DFT results

*SiH₂CH₃ → *CH₃ + *SiH₂ on the Si-terminated (101̄2) facet of NbSi₂ by RPBE//rev-vdW-DF2 (remark: not checked against measurements) => ΔEr (each adsorbed species calculated separately) -0.05 eV
Ag/1H-TaS₂ monolayer with one upper-face S monovacancy (one Ag atom, no substrate) by RPBE on rev-vdW-DF2 geometries (remark: the same calculation in r2SCAN+rVV10 missed its lab check) => binding energy at the most stable site, relative to the free atom (positive = bound) 1.79 eV, ΔETS for atom permeation, referenced to the gas-phase atom 1.89 eV, energy of the most strongly bound site measured from the adatom state on the pristine sheet -0.43 eV, energy relative to an adatom on the pristine sheet at the transition state for passing through 3.24 eV